tetragonal Cd4CsP3 (space group P4/mmm) by HSE06 => calculated minimum direct band gap 1.20 eV
Sr2SnS4 (space group Ama2) by HSE06 => calculated minimum direct band gap 3.65 eV, calculated energy gap including spin-orbit interaction 3.61 eV, ρ_calc 3.65 g/cm³, energy relative to competing phases 30 meV/atom; vs measured: Sr2SnS4 (orthorhombic): density 3.66 g/cm³ (alternative orthorhombic cell, X-ray density)
tetragonal HgNa2O2 (space group I4/mmm) by HSE06 => calculated minimum direct band gap 2.99 eV, calculated energy gap including spin-orbit interaction 2.82 eV
hocartite (SnFeAg2S4) by HSE06 => calculated minimum direct band gap 1.71 eV
Ho3Cu3Sb4 (space group I-43d) by HSE06 (remark: 4f levels left out) => calculated minimum direct band gap 0.70 eV
cubic La2BaO4 (space group Fd-3m) by HSE06 => calculated minimum direct band gap 4.84 eV
hexagonal Bi2Ge3O9 (space group P6_3/m) by HSE06 => calculated minimum direct band gap 4.53 eV
zinc-blende ZnSe (space group F-43m) by HSE06 => calculated minimum direct band gap 2.33 eV, ρ_calc 5.17 g/cm³, energy relative to competing phases -540 meV/atom; vs measured: band gap 2.7 eV (zincblende, 298 K), density 5.26 g/cm³ (cubic)